{"compound": "Ba2Cu2RhF12", "space_group": "P-1, no. 2", "method": "r²SCAN+U", "F 2p electron count per atom (filled states)": 5.7, "DOS-weighted average of E − E_VBM over occupied F 2p states [eV]": -3.13}
{"compound": "SrCaCu2Si2", "space_group": "P-3m1", "method": "DFT-r2SCAN", "Cu 3d electron count per atom (filled states)": 9.7, "copper 3d band centre (filled states only, Fermi level at zero) [eV]": -3.12, "Si 3p electron count per atom (filled states)": 3.8, "silicon 3p band centre (filled states only, Fermi level at zero) [eV]": -1.85}
{"compound": "Mn8Co2C", "space_group": "Pmmm, no. 47", "method": "DFT-r2SCAN", "Mn 3d electron count per atom (filled states)": 5.6, "manganese 3d band centre (filled states only, Fermi level at zero) [eV]": -3.21, "Co 3d electron count per atom (filled states)": 7.8, "cobalt 3d band centre (filled states only, Fermi level at zero) [eV]": -2.36, "C 2p electron count per atom (filled states)": 3.6, "carbon 2p band centre (filled states only, Fermi level at zero) [eV]": -4.63}
{"compound": "SrPdIn2Ge", "space_group": "I4mm", "method": "DFT-r2SCAN", "Pd 4d electron count per atom (filled states)": 9.4, "palladium 4d band centre (filled states only, Fermi level at zero) [eV]": -3.22, "In 5s electron count per atom (filled states)": 1.2, "indium 5s band centre (filled states only, Fermi level at zero) [eV]": -5.61, "In 5p electron count per atom (filled states)": 2.1, "indium 5p band centre (filled states only, Fermi level at zero) [eV]": -3.29}
{"compound": "Ag5Au4Sn", "space_group": "C2/m, no. 12", "method": "DFT-r2SCAN", "Sn 5p electron count per atom (filled states)": 2.9, "tin 5p band centre (filled states only, Fermi level at zero) [eV]": -4.05}
{"compound": "V2O2F3", "space_group": "P-1", "method": "r²SCAN+U", "V 3d electron count per atom (filled states)": 2.9, "DOS-weighted average of E − E_VBM over occupied V 3d states [eV]": -3.25, "O 2p electron count per atom (filled states)": 4.9, "DOS-weighted average of E − E_VBM over occupied O 2p states [eV]": -4.37, "F 2p electron count per atom (filled states)": 5.6, "DOS-weighted average of E − E_VBM over occupied F 2p states [eV]": -5.11}
{"compound": "BaPd4SnP2", "space_group": "P4/mmm", "method": "DFT-r2SCAN", "Sn 5p electron count per atom (filled states)": 2.5, "tin 5p band centre (filled states only, Fermi level at zero) [eV]": -3.76, "P 3p electron count per atom (filled states)": 3.9, "phosphorus 3p band centre (filled states only, Fermi level at zero) [eV]": -3.58}
{"compound": "LiBiSn2Se4", "space_group": "P2/m", "method": "r²SCAN+rVV10", "Bi 6s electron count per atom (filled states)": 1.9, "bismuth 6s band centre (filled states only, Fermi level at zero) [eV]": -11.12, "Bi 6p electron count per atom (filled states)": 2.4, "Sn 5s electron count per atom (filled states)": 1.9, "tin 5s band centre (filled states only, Fermi level at zero) [eV]": -5.98, "Sn 5p electron count per atom (filled states)": 1.7}
{"compound": "Cu3Ag", "space_group": "C2/m, no. 12", "method": "DFT-r2SCAN", "Cu 3d electron count per atom (filled states)": 9.8, "copper 3d band centre (filled states only, Fermi level at zero) [eV]": -2.84, "Ag 4d electron count per atom (filled states)": 9.8, "silver 4d band centre (filled states only, Fermi level at zero) [eV]": -5.13}
{"compound": "RuIrZn6", "space_group": "Pmm2, no. 25", "method": "DFT-r2SCAN", "Ru 4d electron count per atom (filled states)": 8.1, "ruthenium 4d band centre (filled states only, Fermi level at zero) [eV]": -1.98, "Ir 5d electron count per atom (filled states)": 8.6, "iridium 5d band centre (filled states only, Fermi level at zero) [eV]": -2.76, "Zn 3d electron count per atom (filled states)": 10, "zinc 3d band centre (filled states only, Fermi level at zero) [eV]": -7.58}
{"compound": "Ba2Zn7In", "space_group": "P-4m2, no. 115", "method": "DFT-r2SCAN", "Ba 5p electron count per atom (filled states)": 6.0, "barium 5p band centre (filled states only, Fermi level at zero) [eV]": -13.55, "Zn 3d electron count per atom (filled states)": 10, "zinc 3d band centre (filled states only, Fermi level at zero) [eV]": -7.31, "In 5s electron count per atom (filled states)": 1.7, "indium 5s band centre (filled states only, Fermi level at zero) [eV]": -5.38}
{"compound": "LaYAl", "space_group": "P-6m2, no. 187", "method": "DFT-r2SCAN", "La 5d electron count per atom (filled states)": 2.3, "lanthanum 5d band centre (filled states only, Fermi level at zero) [eV]": -1.35, "La 4f electron count per atom (filled states)": 0.1, "lanthanum 4f band centre (filled states only, Fermi level at zero) [eV]": -0.67, "Y 4d electron count per atom (filled states)": 1.9, "yttrium 4d band centre (filled states only, Fermi level at zero) [eV]": -1.26}
{"compound": "Sr2Sc4As3O2", "space_group": "I4/mmm, no. 139", "method": "DFT-r2SCAN", "Sc 3d electron count per atom (filled states)": 1.7, "scandium 3d band centre (filled states only, Fermi level at zero) [eV]": -3.09, "As 4s electron count per atom (filled states)": 1.6, "arsenic 4s band centre (filled states only, Fermi level at zero) [eV]": -11.60, "As 4p electron count per atom (filled states)": 4.4, "arsenic 4p band centre (filled states only, Fermi level at zero) [eV]": -3.51}
{"compound": "Ti2Ga2Al", "space_group": "Cmc21, no. 36", "method": "DFT-r2SCAN", "Al 3p electron count per atom (filled states)": 2.2, "aluminum 3p band centre (filled states only, Fermi level at zero) [eV]": -3.69}
{"compound": "BaPa2N4", "space_group": "Fd-3m", "method": "DFT-r2SCAN", "Ba 5p electron count per atom (filled states)": 5.9, "DOS-weighted average of E − E_VBM over occupied Ba 5p states [eV]": -11.37, "Pa 6d electron count per atom (filled states)": 2.0, "DOS-weighted average of E − E_VBM over occupied Pa 6d states [eV]": -2.20, "Pa 5f electron count per atom (filled states)": 1.6, "DOS-weighted average of E − E_VBM over occupied Pa 5f states [eV]": -0.86}
{"compound": "Pt5CdGe", "space_group": "P4/mmm, no. 123", "method": "DFT-r2SCAN", "Pt 5d electron count per atom (filled states)": 9.1, "platinum 5d band centre (filled states only, Fermi level at zero) [eV]": -2.90, "Cd 4d electron count per atom (filled states)": 10, "cadmium 4d band centre (filled states only, Fermi level at zero) [eV]": -8.60, "Ge 4s electron count per atom (filled states)": 1.4, "germanium 4s band centre (filled states only, Fermi level at zero) [eV]": -9.80}
{"compound": "CaNiIn4", "space_group": "Pmma", "method": "DFT-r2SCAN", "Ni 3d electron count per atom (filled states)": 8.9, "nickel 3d band centre (filled states only, Fermi level at zero) [eV]": -2.10, "In 5s electron count per atom (filled states)": 1.2, "indium 5s band centre (filled states only, Fermi level at zero) [eV]": -5.82, "In 5p electron count per atom (filled states)": 2.3, "indium 5p band centre (filled states only, Fermi level at zero) [eV]": -3.43}
{"compound": "MnNi14Ge", "space_group": "P4/mmm, no. 123", "method": "DFT-r2SCAN", "Ge 4p electron count per atom (filled states)": 3.2, "germanium 4p band centre (filled states only, Fermi level at zero) [eV]": -5.05}
{"compound": "La5Co2Cu5", "space_group": "C2/m, no. 12", "method": "DFT-r2SCAN", "La 5d electron count per atom (filled states)": 2.4, "lanthanum 5d band centre (filled states only, Fermi level at zero) [eV]": -1.93, "La 4f electron count per atom (filled states)": 0.2, "lanthanum 4f band centre (filled states only, Fermi level at zero) [eV]": -1.61, "Co 3d electron count per atom (filled states)": 7.9, "cobalt 3d band centre (filled states only, Fermi level at zero) [eV]": -1.62}
{"compound": "Ba2Sr4Bi3F2", "space_group": "I4/mmm, no. 139", "method": "r²SCAN+rVV10", "Ba 5p electron count per atom (filled states)": 6.0, "barium 5p band centre (filled states only, Fermi level at zero) [eV]": -14.95, "Bi 6s electron count per atom (filled states)": 1.8, "bismuth 6s band centre (filled states only, Fermi level at zero) [eV]": -11.20, "Bi 6p electron count per atom (filled states)": 4.9, "bismuth 6p band centre (filled states only, Fermi level at zero) [eV]": -2.69}
{"compound": "BIBO (BiB3O6)", "method": "DFT-r2SCAN", "O 2p electron count per atom (filled states)": 4.9, "DOS-weighted average of E − E_VBM over occupied O 2p states [eV]": -3.11}
{"compound": "TlSrCrCl6", "space_group": "P-31c", "method": "r²SCAN+U+rVV10", "Tl 6s electron count per atom (filled states)": 2.0, "DOS-weighted average of E − E_VBM over occupied Tl 6s states [eV]": -2.93, "Tl 6p electron count per atom (filled states)": 0.7, "Cr 3d electron count per atom (filled states)": 4.4, "DOS-weighted average of E − E_VBM over occupied Cr 3d states [eV]": -2.47, "Cl 3p electron count per atom (filled states)": 5.6}
{"compound": "CrIrSbO6", "space_group": "P42nm, no. 102", "method": "r²SCAN+U", "Sb 5p electron count per atom (filled states)": 1.0, "DOS-weighted average of E − E_VBM over occupied Sb 5p states [eV]": -6.71, "O 2p electron count per atom (filled states)": 5.0, "DOS-weighted average of E − E_VBM over occupied O 2p states [eV]": -4.75}
{"compound": "Rb3OCl", "space_group": "Pnma, no. 62", "method": "r²SCAN+rVV10", "Rb 4p electron count per atom (filled states)": 6.0, "DOS-weighted average of E − E_VBM over occupied Rb 4p states [eV]": -11.18, "O 2p electron count per atom (filled states)": 5.4, "DOS-weighted average of E − E_VBM over occupied O 2p states [eV]": -0.22, "Cl 3p electron count per atom (filled states)": 5.8, "DOS-weighted average of E − E_VBM over occupied Cl 3p states [eV]": -4.08}
{"compound": "AcWN3", "space_group": "R3c, no. 161", "method": "DFT-r2SCAN", "Ac 6d electron count per atom (filled states)": 1.1, "DOS-weighted average of E − E_VBM over occupied Ac 6d states [eV]": -3.28, "Ac 5f electron count per atom (filled states)": 0.4, "DOS-weighted average of E − E_VBM over occupied Ac 5f states [eV]": -2.59, "W 5d electron count per atom (filled states)": 3.4, "DOS-weighted average of E − E_VBM over occupied W 5d states [eV]": -4.33}
{"compound": "SrPdZn2Ga", "space_group": "Imm2, no. 44", "method": "DFT-r2SCAN", "Pd 4d electron count per atom (filled states)": 9.5, "palladium 4d band centre (filled states only, Fermi level at zero) [eV]": -3.04, "Zn 3d electron count per atom (filled states)": 10, "zinc 3d band centre (filled states only, Fermi level at zero) [eV]": -7.37, "Ga 4s electron count per atom (filled states)": 1.5, "gallium 4s band centre (filled states only, Fermi level at zero) [eV]": -6.36}
{"compound": "Ta4Nb2Ga3C3", "space_group": "C2/c, no. 15", "method": "DFT-r2SCAN", "Ga 4p electron count per atom (filled states)": 2.2, "gallium 4p band centre (filled states only, Fermi level at zero) [eV]": -3.37, "C 2p electron count per atom (filled states)": 3.2, "carbon 2p band centre (filled states only, Fermi level at zero) [eV]": -5.18}
{"compound": "Tl2(HF2)F", "space_group": "Immm", "method": "r²SCAN+rVV10", "F 2p electron count per atom (filled states)": 5.6, "DOS-weighted average of E − E_VBM over occupied F 2p states [eV]": -3.46}
{"compound": "SrYbAl3O7", "space_group": "Cmm2, no. 35", "method": "DFT-r2SCAN", "O 2p electron count per atom (filled states)": 5.2, "DOS-weighted average of E − E_VBM over occupied O 2p states [eV]": -1.98}
{"compound": "Ba2ThI8", "space_group": "C2/m", "method": "r²SCAN+rVV10", "Ba 5p electron count per atom (filled states)": 6.0, "DOS-weighted average of E − E_VBM over occupied Ba 5p states [eV]": -12.49, "Th 6d electron count per atom (filled states)": 2.3, "Th 5f electron count per atom (filled states)": 0.7, "DOS-weighted average of E − E_VBM over occupied Th 5f states [eV]": -1.19, "I 5p electron count per atom (filled states)": 5.5}
{"compound": "Ag9Ge2O8I", "space_group": "C2/m, no. 12", "method": "DFT-r2SCAN", "Ag 4d electron count per atom (filled states)": 9.8, "silver 4d band centre (filled states only, Fermi level at zero) [eV]": -2.77, "Ge 4s electron count per atom (filled states)": 0.5, "germanium 4s band centre (filled states only, Fermi level at zero) [eV]": -8.19, "Ge 4p electron count per atom (filled states)": 1.0, "germanium 4p band centre (filled states only, Fermi level at zero) [eV]": -5.26}
{"compound": "Mn3Co", "space_group": "Immm", "method": "DFT-r2SCAN", "Mn 3d electron count per atom (filled states)": 5.6, "manganese 3d band centre (filled states only, Fermi level at zero) [eV]": -3.30, "Co 3d electron count per atom (filled states)": 7.8, "cobalt 3d band centre (filled states only, Fermi level at zero) [eV]": -2.33}